Within HISS, interstitial O in the near-interface region of the Al2O3/Ga-terminated GaAs(001) system (0.5 Å into the GaAs from interface 2, the lower cation-terminated (001) face of GaAs against Al2O3, bonded to 1 As + 1 Ga at charge 0, bonded to 1 Al + 2 Ga at charge -2) (remark: one site in one model; shallow levels aren't counted; its depth differs with its charge) is found to have a stable charge with the Fermi level at the VBM of GaAs of 0.00 e and a stable charge with the Fermi level at the CBM of GaAs of -2 e.
the reaction Ir(MeCp)(chd)* → Ir(chd)* + (MeCp)* on Ir(111) precovered with 5.6 CO per nm² (1.61 nm² cell, chd: 1,3-cyclohexadiene) was studied in RPBE//rev-vdW-DF2 (remark: any barrier to entering the layer is left out; DFT didn't follow the whole path), where its energy of the transition state relative to the gas-phase reactant equals 2.40 eV.
*CH3CCH2 → *CH2CCH2 + *H on NiAl(100) (Al-terminated) was studied in harmonic transition-state theory on r2SCAN+rVV10//rev-vdW-DF2 (remark: the same calculation in rev-vdW-DF2 missed its lab check on barriers), where its log10 of the forward rate constant in s⁻¹ (200 °C) equals 3.3, its log10 of the forward rate constant in s⁻¹ (300 °C) equals 4.9, its log10 of the forward rate constant in s⁻¹ (400 °C) equals 6.1 and its log10 of the backward rate constant in s⁻¹ (300 °C, per site at unit coverages) equals 0.2.
interstitial hydrogen near the 4H-SiC(1-100)/SiO2 interface (1.8 Å into the amorphous SiO2 from interface 2, bonded to 1 O at charge +1, bonded to 1 C at charge -1, Fermi level at the VBM of 4H-SiC, against H2 molecules) was studied in HISS (remark: one site in one model; not converged with the cell's size; its depth differs with its charge; not checked against measurements), where its formation energy (charge -1) equals 1.26 eV.
Within ωB97M-V//ωB97X-D3(BJ), the product complex of the gas-phase ligand exchange Co(tmeda)Cl2 + Al(CH3)3 → Co(tmeda)(CH3)Cl + Al(CH3)2Cl (quartet; tmeda: tetramethylethylenediamine) (remark: not checked against measurements) is found to have an enthalpy at 298 K relative to the separated reactants of -85.1 kJ/mol.
cubic hafnium carbide [Fm-3m, No. 225] (under uniaxial tension along [110], all other stress components relaxed) was studied in r2SCAN meta-GGA, where its true tensile stress (at 1% tensile strain) equals 4.53 GPa, its true tensile stress (at 2.5% tensile strain) equals 11.0 GPa, its true tensile stress (at 5% tensile strain) equals 20.8 GPa, its true tensile stress (at 7.5% tensile strain) equals 29.3 GPa, its true tensile stress (at 10% tensile strain) equals 36.7 GPa and its true tensile stress (at 12.5% tensile strain) equals 43.0 GPa.
F on O's site next to La on Al's site in α-Al2O3 [R-3c] (charge 0, spin 1/2, about C1 symmetry, nucleus: Al with 5 O at 1.81 to 2.03 Å, with the most spin) was studied in HSE06 hybrid DFT (remark: this charge is never the stable one; the isotropic part lacks core polarization), where its principal ²⁷Al hyperfine value (smallest in size) equals 651 MHz, its principal ²⁷Al hyperfine value (middle in size) equals 652 MHz and its principal ²⁷Al hyperfine value (largest in size) equals 744 MHz.
A S atom occupying a N lattice site adjacent to a Zn atom occupying an Al lattice site (SN–ZnAl) in wurtzite aluminum nitride [P6_3mc, No. 186] (charge +1, spin 1/2, about Cs symmetry, nucleus: Al with 4 N at 1.87 to 1.91 Å, 1.91 Å from the atom with the most spin, mean of 2 alike) was studied in HSE06 hybrid DFT (remark: the isotropic part lacks core polarization), where its isotropic ²⁷Al hyperfine coupling a equals -24.7 MHz and its axial ²⁷Al hyperfine coupling b (A∥ = a + 2b) equals 1.15 MHz.
Within r2SCAN+rVV10, the band of the bend of OH bonded to two Hf (the 3rd highest in wavenumber of 3 such; one mode per cell) at the reacting site before the step O-H* + SiMe3(NMe2) → O-SiMe3* + HNMe2 on a-HfO2 with 6.7 surface OH sites per nm² (supercell cross-section 1.2 nm²) (remark: such values missed their lab check in r2SCAN+rVV10; one small patch, and a learned potential made the glass) is found to have a harmonic wavenumber of 721 cm-1 and a harmonic wavenumber with D in place of H of 526 cm-1.
Within LC-ωPBE-D3(BJ)/SMD//B3LYP-D4, the solution-phase oxidation by HO2⁻ of the Ga–P linkage in Ga(OH)2(H2O)–PH2 (a cluster mimicking GaP, with water as solvent) (3 extra explicit H2O, [etchant] = 1 M, multistep oxidation, not the lowest path found) (remark: this method missed its lab check; the metal has fewer neighbors than in many solids, so may react far more easily than its film; the metal may hold too few waters; ωB97M-V's barriers on metals are below measured ones) is found to have a Gibbs energy barrier at 25 °C (largest rise from the reactants or any minimum reached first) of 145.7 kJ/mol.
Within r2SCAN with HSE06 band edges, interstitial Co in rhombohedral LaAlO3 [R-3c] (remark: a lower state may be missing; less sure for a partly filled d or f shell; r2SCAN misplaces the host's 4f levels; the host's gap may be too narrow) is found to have a transition level above valence band (+3/+2) of 1.06 eV, a transition level below conduction band (+3/+2) of 4.26 eV, a transition level above valence band (+2/+1) of 2.02 eV, a transition level below conduction band (+2/+1) of 3.30 eV, a transition level above valence band (+1/0) of 4.11 eV and a transition level below conduction band (+1/0) of 1.21 eV.
Si at the coincidence interface of Ru(0001) with Ti(0001) (one solute atom per 1.01 nm², matched at 16:13 surface cells, rotated by 13.9°, Ti strained by 2.2% and 2.2%) was studied in r2SCAN meta-GGA (remark: not checked against measurements; an idealized interface, with no sites tried inside the Ti; a lower structure may exist; the conductor would break within itself first), where its free-surface segregation energy from a substitutional site in bulk Ru (negative if bound) (solute on the Ru fracture surface) equals -1.22 eV.